Simulation summary

Crystal, System, Theory, ⟨d⟩ of the stretching bonds [Å]
"SiO2(101) (α-cristobalite, 4.9 single silanols/nm²)", "band of the Si-O stretch of O bonded to Hf and Si (mixed with the Hf-O stretch of O bonded to Hf and Si; one mode per cell) at the reacting site before the step O-HfCl3* + iPrOH → O-HfCl2(OiPr)* + HCl (earlier: HfCl4 binds at O-H and loses Cl as HCl), computational cell 1.6 nm² in area", PBEsol, 1.629